MACE-MPA-0 (machine-learned potential) gives TaPt6Ni2 (C2/m) an E_f of -0.36 eV/atom.
optB86b-vdW gives Ti2Co7 (Fmmm) (remark: doubtful: it includes the strain energy of another functional's geometry) an E_f of -0.20 eV/atom.
In experiments on SnSe (SOL-B), the formation enthalpy is -22.6 kcal/mol, or -0.49 eV/atom (298 K). rev-vdW-DF2 gives rock-salt SnSe (Fm-3m) (started as rocksalt) an E_f of -0.48 eV/atom.
hybrid DFT (HSE06) gives Sn2Te (Cmcm) (remark: doubtful: it includes the strain energy of another functional's geometry) an E_f of 0.05 eV/atom.
DFT (r2SCAN) predicts that NiAuPd3In (P-6m2) has an E_f of -0.17 eV/atom.
rev-vdW-DF2 predicts that Zr2Pt2Se5Te3 (Pm) has an E_f of -0.72 eV/atom.
DFT (PBEsol) predicts that Sr3Ag2Zn2Sb4 (P-3m1) has an E_f of -0.62 eV/atom.
r2SCAN+rVV10 predicts that NbZrVS6 (P3m1) (remark: doubtful: it includes the strain energy of another functional's geometry) has an E_f of -1.33 eV/atom.
DFT (PBEsol) gives Zr3TaC2 (P-3m1) an E_f of -0.62 eV/atom.
RPA@r2SCAN predicts that Ta4TiPt3 (Cmmm) has an E_f of -0.53 eV/atom.
MS-PBEl gives CdSn3TeSe3 (Amm2) (remark: doubtful: it includes the strain energy of another functional's geometry) an E_f of -0.32 eV/atom.
DFT (r2SCAN) gives Zr3Pt4Sb4 (I-42m) an E_f of -1.02 eV/atom.
DFT (PBEsol) predicts that MnCu4Al5 (P4/mmm) has an E_f of -0.21 eV/atom.
DFT-LDA gives Ag5Cu2 (I4/mmm) (remark: doubtful: it includes the strain energy of another functional's geometry) an E_f of 0.06 eV/atom.
DFT (r2SCAN) gives Lu2ScInN (P4/mmm) an E_f of -1.20 eV/atom.
PET-OMAD-S (machine-learned potential) gives C18H12AuS12 (P-1) (remark: doubtful: it includes the strain energy of another functional's geometry) an E_f of 0.08 eV/atom.
hybrid DFT (HSE06) predicts that B5NPSb3 (Cm) (remark: doubtful: it includes the strain energy of another functional's geometry) has an E_f of 0.33 eV/atom.
DFT (r2SCAN) predicts that TiRu6Al5 (Cmmm) has an E_f of -0.78 eV/atom.
PET-OMAD-S (machine-learned potential) gives Nb6Mo (R-3) an E_f of -0.02 eV/atom.
DFT (r2SCAN) gives ScTe2 (Immm) an E_f of -1.13 eV/atom.
BLYP gives Hf2V2SiGe (Cmmm) (remark: doubtful: it includes the strain energy of another functional's geometry) an E_f of -0.50 eV/atom.
SevenNet-l3i5 (machine-learned potential) predicts that Cd2Al (Immm) (remark: doubtful: it relaxed to a cell whose proportions differ from the given one's by over 8%) has an E_f of 0.10 eV/atom.
PET-OMat-S (machine-learned potential) predicts that Ta3MnIr4 (Cmmm) has an E_f of -0.56 eV/atom.
DFT (r2SCAN) predicts that InB3P2Sb2 (Cmm2) has an E_f of 0.30 eV/atom.